Simulation summary

When InAsO4 [I-4] is calculated with HSE06+BSE, the E_b (lowest direct exciton) is 1.418 eV, the energy of the lowest optically active exciton is 3.940 eV and the refractive index at 589 nm including excitonic effects is 1.753.
We ran HSE06+BSE on Li3H3I2ClBr3 [Cm] and found that its E_b (lowest direct exciton) is 1.462 eV, its energy of the lowest optically active exciton is 4.005 eV and its refractive index at 589 nm including excitonic effects is 1.944.
When LiTlZrF6 [P312] (+1.5% (0001) biaxial strain) is calculated with HSE06+BSE, the E_b (lowest direct exciton) is 2.048 eV, the energy of the lowest optically active exciton is 5.006 eV and the refractive index at 589 nm including excitonic effects is 1.690.
When HfMo2O8 [P-3m1] (-1.2% (0001) biaxial strain) is calculated with HSE06+BSE, the E_b (lowest direct exciton) is 1.427 eV, the energy of the lowest optically active exciton is 3.636 eV and the refractive index at 589 nm including excitonic effects is 2.036.
Experimentally, PbF2 (Fm-3m) has a refractive index of 1.731 (β, high-frequency electronic limit, n infinity). When fluorite-type PbF2 is calculated with HSE06+BSE, the E_b (lowest direct exciton) is 0.824 eV and the refractive index at 589 nm including excitonic effects is 2.019.
We ran HSE06+BSE on K2SiF2Cl4 [C2/m] and found that its E_b (lowest direct exciton) is 1.628 eV, its energy of the lowest optically active exciton is 5.052 eV and its refractive index at 589 nm including excitonic effects is 1.712.
When CsHF [C2/m] (uniaxial [100] strain of +1.5%, laterally clamped) is calculated with HSE06+BSE, the E_b (lowest direct exciton) is 1.367 eV, the energy of the lowest optically active exciton is 5.970 eV and the refractive index at 589 nm including excitonic effects is 1.560.
We ran HSE06+BSE on Y6WO12 [R-3] and found that its E_b (lowest direct exciton) is 1.062 eV, its energy of the lowest optically active exciton is 4.077 eV and its refractive index at 589 nm including excitonic effects is 2.163.
When KAg2BiCl6 [R-3] is calculated with HSE06+BSE, the E_b (lowest direct exciton) is 1.147 eV, the energy of the lowest optically active exciton is 3.357 eV and the refractive index at 589 nm including excitonic effects is 1.962.
We ran HSE06+BSE on LiY2C3O9F [P-6m2] and found that its E_b (lowest direct exciton) is 2.068 eV and its refractive index at 589 nm including excitonic effects is 1.816.
When NaBaLaBr6 [P3] is calculated with HSE06+BSE (remark: doubtful), the E_b (lowest direct exciton) is 1.129 eV, the energy of the lowest optically active exciton is 4.190 eV and the refractive index at 589 nm including excitonic effects is 1.986.
Experimentally, MgTiO3 (R-3) has a refractive index of 2.19 (geikielite (hexagonal), mean index). When geikielite (MgTiO3) [R-3] is calculated with HSE06+BSE, the E_b (lowest direct exciton) is 0.953 eV, the energy of the lowest optically active exciton is 4.418 eV and the refractive index at 589 nm including excitonic effects is 2.222.
When SiO2 (P41212) is measured, the refractive index is 1.487 (low-cristobalite, at 589 nm, 298 K, synthetic, mean index, white light, immersion). When SiO2 (α-quartz, P3121) is measured, the exciton binding energy is 0.6 eV (single crystal, approximate, absorption edge minus first exciton peak). We ran HSE06+BSE on α-cristobalite SiO2 [P41212] and found that its E_b (lowest direct exciton) is 1.204 eV and its refractive index at 589 nm including excitonic effects is 1.551.
Experimentally, BPO4 (high-cristobalite type, I-4) at ambient pressure has a refractive index of 1.597 (at 589 nm, mean index). When cristobalite-type BPO4 [I-4] (at 4 GPa) is calculated with HSE06+BSE, the E_b (lowest direct exciton) is 1.413 eV, the energy of the lowest optically active exciton is 9.239 eV and the refractive index at 589 nm including excitonic effects is 1.669.
We ran HSE06+BSE on Na2PdH6 [Fm-3m] (uniaxial [001] strain of +3%, laterally clamped) and found that its E_b (lowest direct exciton) is 0.808 eV, its energy of the lowest optically active exciton is 4.178 eV and its refractive index at 589 nm including excitonic effects is 2.174.
As measured, unstrained Mg2SiO4 (olivine) has a refractive index of 1.651 (at 589 nm, mean index). When Mg2SiO4 [P-3m1] (+3% (0001) biaxial strain) is calculated with HSE06+BSE, the E_b (lowest direct exciton) is 0.734 eV and the refractive index at 589 nm including excitonic effects is 1.719.
We ran HSE06+BSE on YScSb2O8 [I-4m2] and found that its E_b (lowest direct exciton) is 0.711 eV and its refractive index at 589 nm including excitonic effects is 2.058.
When MgCN2 [R-3m] is calculated with HSE06+BSE, the E_b (lowest direct exciton) is 1.051 eV and the refractive index at 589 nm including excitonic effects is 1.904.
We ran HSE06+BSE on Ca2LaTaO6 [R-3] (+1.6% (0001) biaxial strain) (remark: doubtful) and found that its E_b (lowest direct exciton) is 0.699 eV, its energy of the lowest optically active exciton is 4.507 eV and its refractive index at 589 nm including excitonic effects is 2.154.